First-principles data

Q: What does HSE give for a defect pair of a gallium-on-aluminum substitution and a germanium-on-aluminum substitution in alpha-Al$_{2}$O$_{3}$ [#167] (charge 0, spin 1/2, about C3 symmetry, nucleus: Al with 6 O at 1.84 to 1.99 Å, 3.47 Å from the atom with the most spin, mean of 3 alike) (remark: this charge is never the stable one; the isotropic part lacks core polarization)?
A: The principal ²⁷Al hyperfine value (smallest in size) is 2.57 MHz, the principal ²⁷Al hyperfine value (middle in size) is 2.94 MHz and the principal ²⁷Al hyperfine value (largest in size) is 4.96 MHz.

Q: What does HSE give for a defect pair of a magnesium-on-aluminum substitution and a nitrogen-site vacancy in wurtzite AlN (charge +1, spin 1/2, about Cs symmetry, nucleus: Al with 3 N at 1.82 to 1.83 Å, 3.6 Å from the atom with the most spin) (remark: the isotropic part lacks core polarization)?
A: The principal ²⁷Al hyperfine value (smallest in size) is 0.95 MHz, the principal ²⁷Al hyperfine value (middle in size) is -11.5 MHz and the principal ²⁷Al hyperfine value (largest in size) is -11.5 MHz.

Task: estimate the HSE result for a defect pair of an aluminum-on-silicon substitution and an aluminum-on-silicon substitution in sinoite (Si$_{2}$N$_{2}$O) (charge +1, spin 3/2, about C1 symmetry, nucleus: Al with 1 O at 1.68 Å and 3 N at 1.80 to 1.90 Å, part of the defect, 1.86 Å from the atom with the most spin) (remark: the isotropic part lacks core polarization).
Answer: principal ²⁷Al hyperfine value (smallest in size) -14.6 MHz, principal ²⁷Al hyperfine value (middle in size) -15.2 MHz and principal ²⁷Al hyperfine value (largest in size) -15.6 MHz